Simulation summary

At the DFT (PBEsol) level, Ti3CrRu4 (P4/mmm) shows a lowest optical-branch frequency at the BZ center (negative for an imaginary mode) of 87.80 cm⁻¹.

According to PET-OMAD-S (machine-learned potential), Cu2CdGeS3Se (Cm) has a formation energy of -0.41 eV per atom.

At the hybrid DFT (HSE06) level, Ru3Ir(11-20) (P-6m2) (6.7-Å-thick slab) shows a work function Φ of 4.57 eV.

According to r2SCAN+rVV10, Cd at the Co position (Cd_Co) in fluorite-type CoSi2 (Fm-3m) (substituted fraction x = 1/16) has a density of states within about 0.4 eV of the Fermi energy of 0.295 states/eV per atom.

According to r2SCAN+D3(BJ), HfSe2 (C2/m) (remark: doubtful) has an effective mass of electrons of 0.44 mₑ.

According to DFT (LDA), InAlN2(100) (Pna21) (8.6-Å-thick slab) has an EA of 4.55 eV.

According to DFT (LDA), CaMgCu(100) (Pbcm) (17.1-Å-thick slab) has a density of states within about 0.2 eV of the Fermi energy of 0.606 states/eV per atom.

At the DFT (LDA) level, a (0001) thin film of CrCo3 (thickness of about 8 Å, with substitution of the outermost Co by Fe) (remark: doubtful) shows a work function Φ of 5.53 eV.

At the DFT (r2SCAN) level, a neutral In-on-Y antisite defect (In_Y) in YCuIn5 (P4/mmm) (supercell of 28 atoms) shows a mean outward displacement of first-shell atoms from the defect site of -0.033 Å and a maximum host-atom displacement of 0.090 Å.

According to HISS, a neutral Mo-on-W antisite defect (Mo_W) in NbWMo2 (P4/mmm) (supercell of 32 atoms) has a density of states within about 0.4 eV of the Fermi energy of 0.374 states/eV per atom.

According to DFT (r2SCAN), Ba2SrS3(100) (Immm) (11.0-Å-thick slab) has a γ_surf of 0.80 J/m2.

According to N12, Ru at the Ta position (Ru_Ta) in γ′-TaCo3 (substituted fraction x = 1/8) has a density of states within about 0.4 eV of the Fermi energy of 1.137 states/eV per atom.

At the r2SCAN+D3(BJ) level, CaThBr6 (Pmma) shows a lattice parameter a of 9.089 Å, a b lattice parameter of 4.204 Å, a c-axis lattice parameter of 12.24 Å, a mass per unit volume of 5.337 g/cm³ and a mean nearest-neighbour (NN) spacing of 2.969 Å.

At the DFT (r2SCAN) level, CaZnPb (P63mc) shows a formation energy of -0.49 eV per atom.

According to DFT (r2SCAN), Ga at the B position (Ga_B) in Mo5B2P (Fmmm) (substituted fraction x = 1/8) has a lattice parameter a of 8.585 Å, a b lattice parameter of 8.510 Å, a c-axis lattice parameter of 11.10 Å, an average nearest-neighbor distance at the doped site of 2.219 Å and a relative change in mean atomic volume of 2.494 %.

According to DFT (PBEsol), Si at the As position (Si_As) in In4NPAs2 (P-42m) (substituted fraction x = 1/8) has a density of states within about 0.4 eV of the Fermi energy of 0.218 states/eV per atom.